optB88-vdW//rev-vdW-DF2 run on Ni(dmap)2 adsorbed on Ni/Si-terminated NiSi(111) precovered with 3.9 I per nm², 1.54 nm² cell, dmap: 1-dimethylamino-2-propoxide (remark: the same calculation in rev-vdW-DF2 missed its lab check on clean surfaces) finished: chemisorption or physisorption energy (negative if bound) = -4.10 eV
rev-vdW-DF2//r2SCAN+rVV10 run on CoCp2 adsorbed on hydroxylated monoclinic HfO2(001), with 7.6 bridging OH per nm², coverage 0.95 per nm², intact (remark: not checked against measurements) finished: E_slab+ads − E_slab − E_ads,free = -0.57 eV
r2SCAN+rVV10 in VASP run on SOCl₂ adsorbed on the Ir(111)(2×2)-O surface with O in fcc hollows at 1/4 ML, coverage 0.98 per nm², intact (remark: not checked against measurements; at best metastable, as a reacted form is lower in r2SCAN+rVV10) finished: E_slab+ads − E_slab − E_ads,free = -1.39 eV
r2SCAN+rVV10//rev-vdW-DF2 run on Si₃H₈ adsorbate on a tetragonal MoSi₂(112) slab with Si termination and a pre-existing Br adlayer of 6.5 atoms nm⁻², 1.24 nm² cell (remark: the same calculation in rev-vdW-DF2 missed its lab check on clean surfaces; the surface itself rearranges; the layer has a lower arrangement that the search missed) finished: chemisorption or physisorption energy (negative if bound) = -0.46 eV, change in adsorbate binding energy from the clean surface (positive = weakened, negative = strengthened) = 0.07 eV
ωB97M-V//r2SCAN+rVV10 run on CF2 adsorbed on GaN(10-10), with one OH on each top Ga and one H on each top N, coverage 1.01 per nm², intact (remark: not checked against measurements; at best metastable, as a reacted form is lower in r2SCAN+rVV10; a bond of the surface opens) finished: E_slab+ads − E_slab − E_ads,free = -0.87 eV
r2SCAN+rVV10//rev-vdW-DF2 run on cyclo[CH₂CH₂CH₂CH₂CH₂CH₂CH₂CH₂] adsorbate on the Al/Cu-terminated (101) surface of the θ phase of CuAl₂ (remark: the same calculation in rev-vdW-DF2 missed its lab check) finished: chemisorption or physisorption energy (negative if bound) = -0.50 eV, formation energy with CH₄(g) and H₂(g) as reference states = 5.68 eV
rev-vdW-DF2 run on HF adsorbate on a tetragonal WSi₂(112) slab with Si termination and a pre-existing F adlayer of 16.9 atoms nm⁻², 1.24 nm² cell (remark: this method missed its lab check on clean surfaces; the surface itself rearranges; the layer has a lower arrangement that the search missed; may include a further rebuilding of the surface) finished: chemisorption or physisorption energy (negative if bound) = -0.22 eV, change in adsorbate binding energy from the clean surface (positive = weakened, negative = strengthened) = 0.04 eV
r2SCAN+rVV10 run on pyridine adsorbed on fluorinated monoclinic ZrO2(001), with 7.5 bridging F per nm², coverage 0.93 per nm², intact (remark: not checked against measurements) finished: E_slab+ads − E_slab − E_ads,free = -1.53 eV
vdW-DF2 run on N₂H₄ on the clean Ti-terminated TiN(111) surface, coverage 1.08 per nm², intact (remark: the same calculation in r2SCAN+rVV10 missed its lab check; at best metastable, as a reacted form is lower in r2SCAN+rVV10) finished: E_slab+ads − E_slab − E_ads,free = -1.43 eV
optB88-vdW//rev-vdW-DF2 run on Ru(tmm)(CO)3 adsorbed on Ru(10-15) precovered with 8.9 O per nm², 1.69 nm² cell, tmm: trimethylenemethane (remark: the same calculation in rev-vdW-DF2 missed its lab check on clean surfaces; the layer rearranges into a higher form than its reference, and a lower one may exist; an adsorbed state may be short-lived; the layer has a lower arrangement that the search missed; the search may have missed a lower arrangement of the layer) finished: chemisorption or physisorption energy (negative if bound) = -2.71 eV
rev-vdW-DF2 run on AlI3 adsorbed on Al-terminated NiAl(100) (remark: this method missed its lab check; some starts fell apart, so it may be short-lived) finished: chemisorption or physisorption energy (negative if bound) = -3.14 eV, E_f [reference phases: Al(s), HI(g), H₂(g)] = -5.85 eV
RPBE//rev-vdW-DF2 run on H2 adsorbed on Si-terminated IrSi(011) (axes b < a < c) precovered with 15.3 Si per nm², 1.57 nm² cell (remark: the same calculation in rev-vdW-DF2 missed its lab check on clean surfaces; a stray imaginary mode, so a lower structure may lie near; the layer is metastable) finished: chemisorption or physisorption energy (negative if bound) = 0.03 eV, change in adsorbate binding energy from the clean surface (positive = weakened, negative = strengthened) = 0.01 eV
ωB97M-V//r2SCAN+rVV10 run on SiH2Cl2 adsorbed on bare diamond(100), with symmetric dimers (2×1), coverage 0.99 per nm², intact (remark: the same calculation in r2SCAN+rVV10 missed its lab check; at best metastable, as a reacted form is lower in r2SCAN+rVV10) finished: E_slab+ads − E_slab − E_ads,free = -0.51 eV
HSE06-D3//r2SCAN+rVV10 run on BF₃ on the bare In₂O₃(111) surface, bixbyite structure, coverage 0.56 per nm², intact (remark: not checked against measurements) finished: E_slab+ads − E_slab − E_ads,free = -2.03 eV
r2SCAN+rVV10//rev-vdW-DF2 run on N₂H₄ adsorbed on N(CH₃)₂-precovered Mo(110) with 2.7 N(CH₃)₂ per nm², 1.12 nm² cell (remark: the same calculation in rev-vdW-DF2 missed its lab check on clean surfaces) finished: chemisorption or physisorption energy (negative if bound) = -1.45 eV, change in adsorbate binding energy from the clean surface (positive = weakened, negative = strengthened) = 0.43 eV
optB88-vdW//rev-vdW-DF2 run on SiH3CH3 adsorbed on Ru/Si-terminated CsCl-type RuSi(110) precovered with 13.4 O per nm², 0.97 nm² cell (remark: the same calculation in rev-vdW-DF2 missed its lab check on clean surfaces; the surface itself rearranges; the layer rearranges into a lower form than its reference; it may split as it lands; may include a further rebuilding of the surface) finished: chemisorption or physisorption energy (negative if bound) = -0.39 eV